## pristine Ru(0001) compared to a-SiO2 with a surface OH density of 4.1 per nm², initial uptake of (1-ethyl-1,4-cyclohexadiene)(ethylbenzene)ruthenium after the inhibitor 3-hexyne (100 Pa; a layer with a one-molecule gap in each cell wherever it stays), precursor gas at 10 Pa
transition-state theory on rev-vdW-DF2//r²SCAN+rVV10 (no better than guessing on published processes) results
remark: this method missed its lab check on sticking probabilities; first steps on ideal surfaces, not a film's selectivity; one patch of a glass that a learned potential made; the limits are for a further step that takes 1 s or no time; the reference surface relaxed to a lower form; the slab has a lower form; this approach missed its lab check on selectivity; uptake on Ru(0001) is rough; uptake on SiO2 is rough
lower limit of log10 of the uptake rate on Ru(0001) over that on SiO2 (150 °C): -53.9
lower limit of log10 of the uptake rate on Ru(0001) over that on SiO2 (250 °C): -43.3
lower limit of log10 of the uptake rate on Ru(0001) over that on SiO2 (350 °C): -36.1
upper limit of log10 of the uptake rate on Ru(0001) over that on SiO2 (150 °C): -47.8
upper limit of log10 of the uptake rate on Ru(0001) over that on SiO2 (250 °C): -35.5
upper limit of log10 of the uptake rate on Ru(0001) over that on SiO2 (350 °C): -28.9